Simulation summary

Compound & Space group & Functional & Volume [A^3/atom] \\
\hline
Zn2OF2 & R3m & rev-vdW-DF2 & 12.9 \\